Simulation summary

At the r²SCAN level, the La-Ni-Pd compound La₄Ni₂Pd₅ [#10] shows a single-crystal elastic constant C11 of 124 GPa, a single-crystal elastic constant C12 of 66.0 GPa, a single-crystal elastic constant C13 of 70.9 GPa, a single-crystal elastic constant C22 of 123 GPa, a single-crystal elastic constant C23 of 67.8 GPa and a single-crystal elastic constant C33 of 131 GPa.
At the r2SCAN+rVV10 level, CsCu₂Sc₃Te₆ (cesium copper scandium telluride) [#12] shows a single-crystal elastic constant C11 of 74.8 GPa, a single-crystal elastic constant C12 of 18.0 GPa, a single-crystal elastic constant C13 of 23.0 GPa, a single-crystal elastic constant C22 of 79.5 GPa, a single-crystal elastic constant C23 of 21.1 GPa and a single-crystal elastic constant C33 of 70.4 GPa.
At the r²SCAN level, Ca3Ni2Al7 [R-3m] shows a single-crystal elastic constant C11 of 136 GPa, a single-crystal elastic constant C12 of 37.2 GPa, a single-crystal elastic constant C13 of 42.0 GPa, a single-crystal elastic constant C33 of 159 GPa, a single-crystal elastic constant C44 of 56.0 GPa and a single-crystal elastic constant C14 of -3.0 GPa.
According to r²SCAN, the La-Sc-Ag compound La₆ScAg₅ [#65] has a single-crystal elastic constant C44 of 16.8 GPa, a single-crystal elastic constant C55 of 22.6 GPa and a single-crystal elastic constant C66 of 11.9 GPa.
According to r²SCAN, CoMnS₄ (cobalt manganese sulfide) [#14] has a single-crystal elastic constant C46 of -6.8 GPa.
According to r²SCAN, Li₄Ca₃Si₂N₆ [#12] has a single-crystal elastic constant C46 of 1.1 GPa.
According to r2SCAN+rVV10, C₁₄H₁₁GdN₂O₁₁ [#2] has a single-crystal elastic constant C11 of 54.0 GPa, a single-crystal elastic constant C12 of 21.9 GPa, a single-crystal elastic constant C13 of 16.4 GPa, a single-crystal elastic constant C22 of 132 GPa, a single-crystal elastic constant C23 of 26.6 GPa and a single-crystal elastic constant C33 of 39.4 GPa.
According to r2SCAN+rVV10, Sr₃Y₃MgS₈ (strontium yttrium magnesium sulfide) [#166] has a single-crystal elastic constant C11 of 120 GPa, a single-crystal elastic constant C12 of 36.0 GPa, a single-crystal elastic constant C13 of 45.3 GPa, a single-crystal elastic constant C33 of 107 GPa, a single-crystal elastic constant C44 of 51.4 GPa and a single-crystal elastic constant C14 of -18.2 GPa.
At the r2SCAN+rVV10 level, C₃₀H₃₄ [#2] shows a single-crystal elastic constant C44 of 7.2 GPa, a single-crystal elastic constant C55 of 7.7 GPa, a single-crystal elastic constant C66 of 3.6 GPa, a single-crystal elastic constant C14 of 0.6 GPa, a single-crystal elastic constant C15 of -0.8 GPa and a single-crystal elastic constant C16 of -0.6 GPa.
At the r²SCAN level, the La-Y-Rh-Pd compound LaYRhPd [#38] shows a single-crystal elastic constant C11 of 108 GPa, a single-crystal elastic constant C12 of 78.7 GPa, a single-crystal elastic constant C13 of 86.6 GPa, a single-crystal elastic constant C22 of 100 GPa, a single-crystal elastic constant C23 of 53.8 GPa and a single-crystal elastic constant C33 of 126 GPa.
At the r2SCAN+U level, Ni2FeGeO6 [P1] shows a single-crystal elastic constant C45 of -6.5 GPa, a single-crystal elastic constant C46 of -10.9 GPa and a single-crystal elastic constant C56 of -6.1 GPa.
At the r2SCAN+U level, Sr₂MnPdO₆ (strontium manganese palladium oxide) [#148] shows a single-crystal elastic constant C15 of 0.9 GPa.